First-principles data

We ran rev-vdW-DF2 on chlorine atom replacing sulfur in a free-standing 1T-SnS2 monolayer (remark: a shallow level, mostly set by the cell's size; depends on the cell's size; such values missed their lab check) and found that its (+/0) CTL above the VBM is 1.10 eV, its (+/0) CTL below the CBM is 0.38 eV and its ε(+1/0) vs. vacuum is -5.85 eV.
When a Zn atom (bonded to 3 O; to 4 O without the defect; 1.74 Å from the defect) at an O vacancy (charge 0; the missing O was bonded to 1 In, 1 Ga and 2 Zn; nearest metals Ga at 1.7 Å, Zn at 1.7 Å, In at 1.8 Å, Zn at 2.3 Å and In at 3.4 Å) in amorphous multicomponent oxide with In, Ga and Zn cations in a mole ratio of 1:1:2 is calculated with HSE06 on r²SCAN geometries (remark: such values missed their lab check; a learned potential made the glass), the electric quadrupole interaction constant C_Q(⁶⁷Zn) is -19.3 MHz.
When the 24 Zn atoms in am-InGaZnO4 (undefected host, quenched structure no. 6) is calculated with r2SCAN meta-GGA (remark: not checked against measurements; a learned potential made the glass), the SD over atoms of the Zn 1s chemical shift (initial state) is 0.30 eV, the lowest Zn 1s core-electron binding energy (CEBE) shift from the site average in the initial-state picture is -0.49 eV and the largest upward shift of the Zn 1s core-level binding energy from its site-averaged value (initial-state model) is 0.49 eV.
When the gas-phase reaction [Ga(tBu)3]2 → 2 Ga(tBu)3 is calculated with ωB97M(2)//PBE0-D3(BJ) (remark: the dimer is a loose pair), the ΔH_diss(298 K) is 34.9 kJ mol⁻¹.
When gaseous CuCp(PMe3) (name: (cyclopentadienyl)(trimethylphosphine)copper) is calculated with binary-encounter-Bethe (BEB) theory on Hartree-Fock orbitals with an ωB97M-V threshold (remark: not checked against measurements; Hartree-Fock's electronic state may differ from DFT's), the Maxwellian EII rate coefficient at kT_e = 2 eV is 1.6e-15 m³/s, the Maxwellian EII rate coefficient at kT_e = 3 eV is 8e-15 m³/s, the Maxwellian EII rate coefficient at kT_e = 5 eV is 3.8e-14 m³/s and the Maxwellian EII rate coefficient at kT_e = 10 eV is 1.7e-13 m³/s.
When an In atom (bonded to 6 O; 2.82 Å from the defect) at interstitial H (charge +1; as a hydroxyl; nearest metals Zn at 2.5 Å, Ga at 2.5 Å, In at 2.6 Å, Ga at 2.7 Å and In at 2.8 Å) in amorphous multicomponent oxide with In, Ga and Zn cations in a mole ratio of 2:1:1 is calculated with r2SCAN meta-GGA (remark: such values missed their lab check, which had only other elements; a learned potential made the glass; the sign means little, as η is near 1), the ¹¹⁵In quadrupole coupling C_Q (eQV_zz/h) is -101 MHz and the η (EFG) is 0.90.
We ran DD-PBE0 on r²SCAN geometries on an extra Ru atom in amorphous In2O3 (charge +4, Fermi level at mid-gap, mean over cells' lowest sites) (remark: not checked against measurements; a learned potential made the glass; charge or spin leaves the guest in some cells; an electronic state is unsure) and found that its dissolution energy with respect to a free Ru atom is -8.43 eV.
We ran RPBE ΔSCF on r²SCAN+rVV10 geometries on a C atom (bonded to 2 O and C) of intact adsorbed CF3COOH on p(2×1)-O/Mo(110) (0.5 ML, threefold hollow) (adsorbate coverage of 0.89 per nm²) (remark: not checked against measurements; at best metastable, as a reacted form is lower) and found that its ΔBE(C 1s) vs. C bonded to 2 O and C in CF3COOH(g) after adding Φ of the adsorbate-free surface is -3.75 eV.
We ran ωB97M-V//r²SCAN+rVV10 on atomic F adsorbed on α-cristobalite SiO2(101) with 4.9 Si-H per nm² (coverage 0.61 per nm², reacted: on 1 Si, H came loose from the slab, and in the surface 1 Si-H bond opened) (remark: not checked against measurements; other products may be lower) and found that its reaction energy for chemisorption from the gas, with reaction at the surface (negative = exothermic) is -2.76 eV.
We ran r2SCAN meta-GGA on a Ga atom (bonded to 4 O; 2.73 Å from the defect) at interstitial H (charge +1; as a hydroxyl; nearest metals In at 2.5 Å, Ga at 2.7 Å, In at 2.7 Å, In at 2.9 Å and Ga at 2.9 Å) in amorphous multicomponent oxide with In, Ga and Zn cations in a mole ratio of 2:1:2 (remark: such values missed their lab check; a learned potential made the glass) and found that its ⁷¹Ga quadrupole coupling constant (C_Q) is -18.0 MHz and its η (EFG) is 0.42.
When dissociative electron capture by gaseous RuCl(CO) to give Ru(CO)⁻ and atomic chlorine is calculated with ωB97M-V//ωB97X-D3(BJ) (remark: not checked against measurements; unsure, as CCSD(T) disagrees; a ground state's spin is unsure), the E_th (thermochemical, 0 K) is 2.66 eV.
We ran optB88-vdW//r²SCAN+rVV10 on the reaction C3H9OSi* + H2 → C3H10OSi + H* at a full inhibitor layer of (dimethylamino)trimethylsilane (bound by SiMe3(NMe2) + H* → SiC3H9* + C2H7N; 2.7 per nm²) on a-Al2O3 slab with 7.2 surface OH per nm² (simulation cell cross-section 1.11 nm²) (remark: r2SCAN+rVV10 missed its lab check on layers' densities and losses; one patch of a glass that a learned potential made; the slab has a lower form) and found that its transition-state energy relative to the adsorbed state is 2.14 eV, its transition-state energy relative to the separated reactants is 1.98 eV, its final-state energy with products adsorbed, relative to reactants at infinite separation is 1.62 eV, its reaction energy between isolated reactants and isolated products is 2.13 eV and its by-product desorption energy is 0.51 eV.
When an In atom (neighbours O at 2.11, 2.11, 2.13, 2.14, 2.33 and 2.45 Å; nearest metal Ga at 3.01 Å) in amorphous multicomponent oxide with In, Ga and Zn cations in a mole ratio of 2:2:1 (undefected host, quenched structure no. 4) is calculated with r²SCAN ΔSCF (remark: not checked against measurements; a learned potential made the glass), the In 3d binding energy relative to the average for indium in the defect-free film is 0.00 eV.
When the gas-phase protolysis RhF6 + N2H4 → Rh(NH2NH)F5 + HF is calculated with ωB97X-D3(BJ) (remark: a species has a lower, rearranged form; a species is a high-lying quartet, not what would really form), the length of the newly formed Rh–N bond in the first product is 2.03 Å, the Mayer bond order (MBO) of the newly formed Rh–N bond in the first product is 0.61 and the charge on Rh in the first product from Hirshfeld population analysis is 0.87 e.
We ran r²SCAN + SOC on HfGa2 (I41/amd) (r2SCAN structure) and found that its resistivity–mean free path product for transport along a, constant-λ approximation is 16.1 ×10⁻¹⁶ Ω m², its ρ₀λ product along c (constant mean free path approximation) is 29.5 ×10⁻¹⁶ Ω m² and its product of bulk resistivity and electron mean free path ρ_0λ (constant λ, conductivity averaged over directions) is 19.0 ×10⁻¹⁶ Ω m².
We ran r²SCAN+rVV10 on lanthanum–silicon co-doped tetragonal Hf0.5Zr0.5O2 (P42/nmc), on 6.25% and 3.12% of cation sites respectively, with 1.56% of O sites vacant as compensation (zero pressure, one Zr15Hf14La2SiO63 SQS) and found that its effective coordination number around La is 7.8, its average bond distance of La to its bonded neighbors is 2.429 Å, its effective coordination number around Hf is 6.7, its average bond distance of Hf to its bonded neighbors is 2.140 Å, its effective coordination number around Zr is 6.5 and its average bond distance of Zr to its bonded neighbors is 2.143 Å.
We ran transition-state theory on r²SCAN+rVV10 on the reaction Si-CH3 + H2 → Si-H + CH4 of one molecule with one Si-CH3 bond in porous organosilicate glass (SiCOH) with a CH3:Si ratio of 2:3 (Si27C18O45H54 model) (single typical site: bond length 1.83 Å, Si under attack with 3 O and 1 C neighbors, departing C with 3 H and 1 Si neighbors and angles to the bond of 110°, 110° and 112°) (remark: not checked against measurements; the glass is a bond-switching model; other bonds change too; may be several orders of magnitude too high; no tunnelling or back reaction) and found that its intrinsic rate constant at 25 °C with the molecule in place at the bond (log10 of the value in s⁻¹) is -42.4 and its log10 of the reaction rate per bond in s⁻¹ at 25 °C, in equilibrium with the gas at 1 bar is -44.6.
When the isolated neutral W–Hg diatomic system (lowest electronic state found, unrestricted calculation) is calculated with scalar-relativistic r²SCAN, the S² expectation value at an internuclear distance of 1.6 Å is 6.16, the S² expectation value at an internuclear distance of 1.8 Å is 6.30, the S² expectation value at an internuclear distance of 2 Å is 12.02, the S² expectation value at an internuclear distance of 2.2 Å is 12.02, the S² expectation value at an internuclear distance of 2.4 Å is 12.02 and the S² expectation value at an internuclear distance of 2.6 Å is 12.02.
When wz-Al0.75Sc0.25N with a cation-site In concentration of 16.7% (zero pressure, one Al28Sc12In8N48 SQS) is calculated with DFT-LDA (remark: not checked against measurements), the unit-cell edge length a is 3.258 Å and the unit-cell edge c is 5.105 Å.
We ran r²SCAN + SOC on cubic RhP3 (Im-3) (crystal structure from r2SCAN) (remark: its Fermi surface is small, so slight doping could change this greatly) and found that its ⟨v_F⟩ is 3.94 ×10⁵ m/s.
When the tetragonal P42/nmc phase of ZrO2 with Ge on 6.25% of the cation sublattice and charge-uncompensated vacancies on 3.12% of the O sublattice (zero pressure, one Zr30Ge2O62 SQS) is calculated with r2SCAN meta-GGA (remark: the same calculation in r2SCAN+rVV10 missed its lab check), the ΔE relative to the polar Pca2_1 phase is -8.8 meV per formula unit.
When the reaction HfCp(NMe2)3 → C11H22HfN3* + H* (by C-H scission; HfCp(NMe2)3 = (cyclopentadienyl)tris(dimethylamido)hafnium) at a full inhibitor layer of acetic acid (bound by AcOH → C2H3O2* + ½ H2; 7.6 per nm²) on bare Ru(0001) (1.57 nm² cell, gas at 10 Pa) is calculated with transition-state theory on r²SCAN+rVV10 (remark: not checked against measurements; from a constrained structure, not a true saddle; the inhibitors move aside, over an unknown barrier; with estimated vibrations), the Arrhenius activation energy for reaction from the adsorbed state (250 °C) is 4.17 eV, the log10 A (s⁻¹), reaction from the adsorbed state, 250 °C is 8.4, the log k (base 10, k in s⁻¹) for the surface reaction from the adsorbed state at 250 °C is -31.8 and the lg of the reactive collision probability at the surface at 250 °C is -46.3.
We ran HSE06 hybrid DFT on the divacancy (VGe–VGe) in diamond-cubic Ge (at the measured lattice, charge -2, spin 1, about C2h symmetry, nucleus: Ge with 4 Ge at 2.45 to 2.49 Å, 2.49 Å from the atom with the most spin, mean of 4 alike) (remark: the ground state is unsure; probably depends on the cell's size; the isotropic part lacks core polarization) and found that its ⁷³Ge isotropic HF parameter a is -4.38 MHz and its ⁷³Ge anisotropic hf coupling A_aniso (A∥ = A_iso + 2A_aniso) is -0.68 MHz.
When the gas-phase reaction AlHMe2 + H2O → AlHMe(OH) + CH4 is calculated with transition-state theory on r²SCAN-D4//PBE0-D3(BJ) (remark: not checked against measurements; the reactants first form a complex; the barrier from the reactants' complex may be much higher), the log10 of the effective first-order rate constant in s⁻¹ for 100 Pa of coreactant at 200 °C is 5.6, the log10 of the effective first-order rate constant in s⁻¹ for 100 Pa of coreactant at 300 °C is 5.1 and the log10 of the effective first-order rate constant in s⁻¹ for 100 Pa of coreactant at 400 °C is 4.7.
When the reaction Ni(acac)2(g) + Si2H6(g) → NiSi2(s) + 2 CH3C(O)CHCCH2(g) + 2 H2(g) + 2 H2O(g) (acac: acetylacetonate) is calculated with RPBE//rev-vdW-DF2 (remark: this method missed its lab check, putting depositions too far uphill), the electronic energy of reaction is 1.59 eV, the reaction free energy ΔG(T = 200 °C, p_i = 1 bar for each gas) is -1.50 eV, the reaction free energy ΔG(T = 300 °C, p_i = 1 bar for each gas) is -2.10 eV and the reaction free energy ΔG(T = 400 °C, p_i = 1 bar for each gas) is -2.70 eV.
We ran HSE06 on r²SCAN geometries on an In atom (bonded to 5 O; to 6 O without the defect; 2.69 Å from the defect) at an O vacancy (charge 0; the missing O was bonded to 2 In and 2 Zn; nearest metals In at 1.4 Å, Zn at 2.1 Å, In at 2.7 Å, Zn at 3.2 Å and Zn at 3.3 Å) in amorphous In-Zn oxide (In:Zn = 1:3) (remark: such values missed their lab check, which had only other elements; a learned potential made the glass; includes a lasting rearrangement of the glass) and found that its ¹¹⁵In quadrupole coupling C_Q (eQV_zz/h) is -172 MHz.
When Mo on Hf's site in monoclinic HfO2 (P21/c) (net spin 2 μB at charge 0 and 3 μB at charge -1) is calculated with DD-r²SCAN (remark: such values missed their lab check), the relaxation energy in charge state 0, from the equilibrium geometry of charge state -1 is 1.35 eV, the Huang-Rhys parameter for charge state 0, from the relaxed geometry of charge state -1 is 32, the effective phonon energy at charge 0, 0/-1 configuration coordinate is 38 meV, the relaxation energy in charge state -1, from the equilibrium geometry of charge state 0 is 1.48 eV, the Huang-Rhys parameter for charge state -1, from the relaxed geometry of charge state 0 is 42 and the effective phonon energy at charge -1, 0/-1 configuration coordinate is 31 meV.
We ran LAK ΔSCF on r²SCAN geometries on a Ga atom (neighbours O at 1.83, 1.87 and 1.94 Å; H at 1.56 Å; nearest metal Zn at 2.85 Å; 1.56 Å from the defect) at an O vacancy holding two H (charge 0; as two H on metals; the missing O was bonded to 3 Ga; nearest metals Ga at 1.6 Å, Ga at 2.2 Å, Ga at 3.1 Å, Zn at 3.2 Å and Ga at 3.3 Å) in a-Ga-Zn-O (cation ratio Ga:Zn = 2:1) (remark: not checked against measurements; a learned potential made the glass) and found that its Ga 2p binding energy relative to the average for gallium in the defect-free film is 0.13 eV.
We ran r2SCAN meta-GGA on nitrogen incorporated in place of oxygen in an amorphous In-Zn-O network (In-to-Zn ratio of 1 to 2) (at an O site with original Zn–O bonds of 1.95 and 1.98 Å and In–O bonds of 2.17 and 2.28 Å) (remark: a learned potential made the glass; not checked against measurements, and a related check on crystals missed; a single hole may be bound too weakly; one site in one model; in a larger cell the conduction band may take its electrons) and found that its effective correlation energy U_eff is 0.84 eV.
We ran optB88-vdW//rev-vdW-DF2 on the reaction Mo((CH3)3CN)2(N(CH3)2)2(NH)* → Mo((CH3)3CN)2(N(CH3)2)2* + NH* on Mo/N-terminated β-Mo2N(001) (remark: this method puts whole depositions too far uphill) and found that its reaction energy with each species adsorbed separately is -1.36 eV.
When a Cl atom (in ClHSi; bonded to Si; accepting 2 H bonds from N) of the adsorbed product of the step N-H* + N-SiHCl2* → (N)2SiHCl* + HCl (earlier: SiHCl3 binds at N-H and loses Cl as HCl) on Si3N4(0001) (β phase, NH2: 6.0 nm⁻², NH: 6.0 nm⁻²) (adsorbate coverage of 0.67 per nm²) is calculated with PBEsol ΔSCF on r²SCAN+rVV10 geometries (remark: not checked against measurements; the product may have lower forms), the Cl 2p3/2 binding energy shift relative to Cl bonded to Si in gas-phase SiHCl3 is -3.15 eV.
When substitutional C on the O site (CO) in baddeleyite (ZrO2) (charge -1, spin 1/2, on the O site with 4 Zr at a mean 2.21 Å, about C1 symmetry, nucleus: O with 4 Zr at 2.16 to 2.25 Å, 2.69 Å from the atom with the most spin) is calculated with HSE06 hybrid DFT (remark: this charge is never the stable one), the ¹⁷O isotropic hyperfine coupling constant is -9.01 MHz, the ¹⁷O axial hyperfine parameter b with A∥ = a + 2b is -4.99 MHz, the ¹⁷O C_Q is -0.74 MHz, the quadrupole asymmetry parameter is 0.23, the atomic spin population (Voronoi partitioning) is 0.031 electrons and the s contribution to the site's PAW-sphere spin magnetisation is 0.001 electrons.